crystal	space group	method	surface energy σ [J m⁻²]
HfTi3(0001) surface	P6/mmm, hexagonal	r2SCAN+rVV10	2.38